First-principles data

HSE06 hybrid DFT predicts that the (0 0 1) surface plane of Cu1 O8 P2 Zn2 [#2] (18.4 Å thick film) has a magnetic moment of 0.08 μB/atom.